hexagonal ScPt2Zn in P6_3/mmc, Sc_Pt^{0} center, pure-element reservoirs, 32-atom supercell
functional: r2SCAN
defect formation energy: 0.80 eV

monoclinic Y5Sc3As4P4 in C2/m
functional: PBEsol
mean atomic volume: 21.4 Å^3/atom

trigonal ZrNbAlC in P-3m1
functional: r2SCAN
unit-cell parameter a: 3.212 angstrom
c: 14.25 angstrom

monoclinic BaAu12 in C2/m
functional: r2SCAN
unit-cell parameter a: 11.05 angstrom
b: 9.482 angstrom
c: 5.715 angstrom